Calculated properties

At the r2SCAN0 level, O6Pb2SnTi (I4/m, No. 87) shows a calculated electronic band gap of 4.66 eV.

According to optB88-vdW, an atomically thin sheet of CrSe4Ta (-0.8% uniaxial strain along a shortest lattice vector) has a work function of 5.36 eV.

At the LDA level, Li2NbO6P (R3, No. 146) shows a ΔH_f of -2.61 eV per atom.

At the HSE06@PBE level, beta-O7Si2Y2 (C2/m, No. 12) shows a calculated E_g^dir of 6.572 eV.

According to GGA-PBEsol, Mg3O8Zn5 (P3m1, No. 156) (+2% uniaxial strain along [1-100]) has a calculated electronic band gap of 1.06 eV.

At the GGA-PBE level, CoFeMnNi (P4mm, No. 99) (on the lattice of FeCoPtNi) shows a D(E) averaged from about 0.2 eV below to about 0.2 eV above E_F of 0.899 states/eV per atom, a DOS spin polarization near E_F of -65.30 % and a largest atomic spin magnetic moment of 3.376 μB.

According to LDA, GeO2Zn (Cmc21, No. 36) has a ΔH_f of -1.39 eV per atom.

At the PET-MAD-S 1.6 (machine-learned potential) level, GeN4SnZn2 (Pc, No. 7) (+1.5% uniaxial strain along [001], other dimensions held) shows a total energy per atom referenced to zero strain of 2.357 meV/atom and a uniaxial stress σ (positive in tension) of 4.068 GPa.

At the r²SCAN level, F7Mn2Na2 (Imm2, No. 44) shows a largest atomic spin magnetic moment of 4.430 μB.

At the GGA-PBE level, HfO8TiZr2 (I-42m, No. 121) (+1.6% uniaxial strain along [001]) shows a cell volume per atom of 11.4 Å³ per atom.

At the GGA-PBE level, HgO2Zn (P3m1, No. 156) shows a cell volume per atom of 15.0 Å³ per atom.

According to rigid-ion Morse (force field), Sr4Ti3O10 (I4/mmm) (-1.6% uniaxial strain along [100]) has a cell volume per atom of 12.7 Å³ per atom.

According to GGA-PBEsol, C2TaTi (R-3m, No. 166) (+3.6% shear strain between [11-20] and [0001]) has a D(E) averaged from about 0.2 eV below to about 0.2 eV above E_F of 0.296 states/eV per atom, an average v_F of 6.718 10⁵ m/s, a total energy per atom referenced to zero strain of 9.840 meV/atom and a shear stress component of 8.613 GPa.

At the LAK level, layered perovskite O4RuSr2 (I4/mmm, No. 139) (-2.4% biaxial strain in the (001) plane) shows a D(E) averaged from about 0.2 eV below to about 0.2 eV above E_F of 0.426 states/eV per atom.

According to GGA-PBEsol, Zn4ZrSb2As2 (P4/mmm) (-3% biaxial strain in the (001) plane) has a strain along the (001) plane normal of 1.936 %.

According to HSE06@PBE, Ca2O6SnZr (Amm2, No. 38) has a calculated E_g^dir of 4.978 eV.

According to GGA-PBEsol, HfO8Sn3 (C222, No. 21) has a cell volume per atom of 13.8 Å³ per atom.

According to GGA-PBEsol, AlTaO4 (Cmmm) has a longest O–neighbour distance in the first coordination sphere of 1.986 Å.

According to GGA-PBE, In2N5Sc3 (I4/mmm, No. 139) (+2.25% uniaxial strain along [001]) has a cell volume per atom of 12.3 Å³ per atom.

According to LDA, an atomically thin sheet of MoTe2 (+2.4% biaxial strain in its plane) has a valence band maximum below the vacuum level of 5.25 eV.

At the MACE-MPA-0 (machine-learned potential) level, AlGaO6Sc2 (R3, No. 146) (remark: without LO-TO splitting) shows an ω_max(Γ) of 655 cm^-1.

According to LDA, an atomically thin sheet of BrCoS has an average nearest-neighbor distance ⟨d_NN⟩ of 2.243 Å, an out-of-plane distance between the outermost atoms of 5.329 Å, a lattice constant a of 3.324 Å, a b lattice parameter of 4.293 Å and a ⟨d_NN⟩ (Co site, 6-fold coordination) of 2.254 Å.

At the MACE-MPA-0 (machine-learned potential) level, MoN2V (P-6m2, No. 187) (+1% biaxial strain in the (0001) plane) (remark: without LO-TO splitting) shows an ω_max(Γ) of 556 cm^-1.

According to PBE+D3(BJ), HfPtS4 (P2/m) (+1.5% biaxial strain in the (100) plane, other dimensions held) (remark: without LO-TO splitting) has an ω_max(Γ) of 338 cm^-1.

Measurements on unstrained BaO3Ti (trigonal perovskite, R3m) find a static permittivity of 500 (173 to 203 K, approximate, below 100 MHz). At the GGA-PBE level, rhombohedral BaO3Ti (-0.5% uniaxial strain along [0001]) (remark: doubtful) shows an ε_s of 33.1.

At the revTPSS level, Br3Ca2Cl (Pm, No. 6) (+2.4% uniaxial strain along [001], other dimensions held) shows a hole effective mass m_h* harmonically averaged over directions of 1.655 m_0.

At the GGA-PBE level, ScY2AlO6 (R3) (remark: doubtful) shows an average electron effective mass of 1.76 m_0.

According to PET-MAD-S 1.6 (machine-learned potential), ScInN2 (C2/m) (-1% biaxial strain in the (001) plane) has a total energy per atom referenced to zero strain of 2.907 meV/atom and an avg. in-plane stress (+ = tension) of -3.960 GPa.

According to MACE-MPA-0+D3(BJ) (machine-learned potential), O3SnZn (P2/c, No. 13) (-3% biaxial strain in the (001) plane, other dimensions held) (remark: without LO-TO splitting) has an ω_max(Γ) of 677 cm^-1.

At the GGA-PBE level, As2Ga3InSb2 (Amm2, No. 38) (+4.5% biaxial strain in the (010) plane) shows a cell volume per atom of 30.2 Å³ per atom.

At the MACE-MPA-0 (machine-learned potential) level, CoGa5Sc (P4/mmm, No. 123) shows a ΔH_f of -0.46 eV per atom.

At the PET-MAD-S 1.6 (machine-learned potential) level, Pd6GeSi2 (P-6) shows a ΔH_f of -0.64 eV per atom.